Al(CH2CHCH2)(CH3)2* → Al(CH2CHCH2)(CH3)* + CH3* on Al/Ni-terminated NiAl(110)
functional: harmonic transition-state theory on RPBE//rev-vdW-DF2
log10 of the forward rate coefficient in s⁻¹ at 200 °C: 7.6
log10 of the forward rate coefficient in s⁻¹ at 300 °C: 8.4
log10 of the forward rate coefficient in s⁻¹ at 400 °C: 9.0
log10(k_rev/s⁻¹) at 300 °C, per site at unit coverages: 7.9
reactive sticking coefficient at 300 °C (log10): -10.6

the reaction MoH2Cp2* + H* → MoH2(Cp)* + CpH* on Mo(110) precovered with 4.6 H per nm², 1.75 nm² cell
functional: harmonic transition-state theory on optB88-vdW//rev-vdW-DF2
remark: the same calculation in rev-vdW-DF2 missed its lab check on clean surfaces' barriers; the barrier may be too low, as DFT didn't follow the whole path; DFT didn't follow the whole path; may be too fast, as any rise to the separated fragments isn't counted
base-10 logarithm of the per-site forward rate constant in s⁻¹ at 200 °C and unit coverages: 0.3
base-10 logarithm of the per-site forward rate constant in s⁻¹ at 300 °C and unit coverages: 2.5
base-10 logarithm of the per-site forward rate constant in s⁻¹ at 400 °C and unit coverages: 4.1

PH(ad) → H(ad) + P(ad) on IrSi(011) (Si termination, b < a < c)
functional: harmonic transition-state theory on RPBE//rev-vdW-DF2
log10 of the forward rate coefficient in s⁻¹ at 200 °C: 9.7
log10 of the forward rate coefficient in s⁻¹ at 300 °C: 10.3
log10 of the forward rate coefficient in s⁻¹ at 400 °C: 10.7
log10(k_rev/s⁻¹) at 300 °C, per site at unit coverages: 10.6

protonation of adsorbed acac by N2H4* to form Hacac* and NH2NH* on Ir(211), Hacac: acetylacetone (enol), acac: acetylacetonate
functional: harmonic transition-state theory on RPBE//rev-vdW-DF2
base-10 logarithm of the per-site forward rate constant in s⁻¹ at 200 °C and unit coverages: 4.4
base-10 logarithm of the per-site forward rate constant in s⁻¹ at 300 °C and unit coverages: 6.0
base-10 logarithm of the per-site forward rate constant in s⁻¹ at 400 °C and unit coverages: 7.1
log10(k_rev/s⁻¹) at 300 °C, per site at unit coverages: 9.5

elementary step cyclo[CCCH2CHCHCHCH2CH]* → cyclo[CCCH2CHCHCCH2CH]* + H* on the Rh(111) surface
functional: harmonic transition-state theory on r2SCAN+rVV10//rev-vdW-DF2
remark: the same calculation in rev-vdW-DF2 missed its lab check on barriers; the slab's lower magnetic state isn't used
log10 of the forward rate coefficient in s⁻¹ at 200 °C: 8.0
log10 of the forward rate coefficient in s⁻¹ at 300 °C: 8.9
log10 of the forward rate coefficient in s⁻¹ at 400 °C: 9.5
log10(k_rev/s⁻¹) at 300 °C, per site at unit coverages: 6.8

the reaction Co(CO)3* → Co(CO)2* + CO* on Al/Co-terminated CoAl(110)
functional: harmonic transition-state theory on RPBE//rev-vdW-DF2
remark: may include the slab's own magnetism; an earlier saddle may be higher
log10 of the forward rate coefficient in s⁻¹ at 200 °C: 10.9
log10 of the forward rate coefficient in s⁻¹ at 300 °C: 11.3
log10 of the forward rate coefficient in s⁻¹ at 400 °C: 11.6
log10(k_rev/s⁻¹) at 300 °C, per site at unit coverages: 5.5

reaction H2* → 2 H* on Si-terminated C54-TiSi2(111)
functional: harmonic transition-state theory on RPBE//rev-vdW-DF2
remark: DFT didn't follow the whole path
log10 of the forward rate coefficient in s⁻¹ at 200 °C: 5.9
log10 of the forward rate coefficient in s⁻¹ at 300 °C: 6.4
log10 of the forward rate coefficient in s⁻¹ at 400 °C: 6.8
log10(k_rev/s⁻¹) at 300 °C, per site at unit coverages: 7.8
reactive sticking coefficient at 300 °C (log10): -5.4

reaction Hdmpd* → dmpd* + H* on Ru(10-11), Hdmpd: 2,4-dimethyl-1,3-pentadiene, dmpd: 2,4-dimethylpentadienyl
functional: harmonic transition-state theory on rev-vdW-DF2
remark: this method missed its lab check on barriers
log10 of the forward rate coefficient in s⁻¹ at 200 °C: 9.8
log10 of the forward rate coefficient in s⁻¹ at 300 °C: 10.3
log10 of the forward rate coefficient in s⁻¹ at 400 °C: 10.7
log10(k_rev/s⁻¹) at 300 °C, per site at unit coverages: 3.8
reactive sticking coefficient at 300 °C (log10): 0.0

elementary step TiBr4* + AlH3* → AlH3Br* + TiBr3* on the Al-terminated (110) surface of γ-TiAl
functional: harmonic transition-state theory on RPBE//rev-vdW-DF2
remark: a lower path, on which other bonds change too, may exist
base-10 logarithm of the per-site forward rate constant in s⁻¹ at 200 °C and unit coverages: 3.1
base-10 logarithm of the per-site forward rate constant in s⁻¹ at 300 °C and unit coverages: 4.8
base-10 logarithm of the per-site forward rate constant in s⁻¹ at 400 °C and unit coverages: 6.1

the reaction SiI2N(CH3)2* → SiIN(CH3)2* + I* on Si-terminated tetragonal MoSi2(112)
functional: harmonic transition-state theory on optB88-vdW//rev-vdW-DF2
remark: the same calculation in rev-vdW-DF2 missed its lab check on barriers; the saddle has no imaginary mode on a rigid slab
log10 of the forward rate coefficient in s⁻¹ at 200 °C: 12.0
log10 of the forward rate coefficient in s⁻¹ at 300 °C: 12.1
log10 of the forward rate coefficient in s⁻¹ at 400 °C: 12.1
log10(k_rev/s⁻¹) at 300 °C, per site at unit coverages: 9.4

*Ir(CH2CHCH2)3 → *Ir(CH2CHCH2)2(CH2CHCH) + *H on the Al/Ir-terminated IrAl(110) facet
functional: harmonic transition-state theory on rev-vdW-DF2
remark: this method missed its lab check on barriers; the barrier may be too low, as DFT didn't follow the whole path
log10 of the forward rate coefficient in s⁻¹ at 200 °C: 10.6
log10 of the forward rate coefficient in s⁻¹ at 300 °C: 11.1
log10 of the forward rate coefficient in s⁻¹ at 400 °C: 11.4
log10(k_rev/s⁻¹) at 300 °C, per site at unit coverages: -12.4
reactive sticking coefficient at 300 °C (log10): -1.1

reaction tmm* → CH2C(CH)CH2* + H* on Si-terminated tetragonal WSi2(112), tmm: trimethylenemethane
functional: harmonic transition-state theory on rev-vdW-DF2
remark: this method missed its lab check on barriers
log10 of the forward rate coefficient in s⁻¹ at 200 °C: 0.7
log10 of the forward rate coefficient in s⁻¹ at 300 °C: 2.9
log10 of the forward rate coefficient in s⁻¹ at 400 °C: 4.4
log10(k_rev/s⁻¹) at 300 °C, per site at unit coverages: 3.7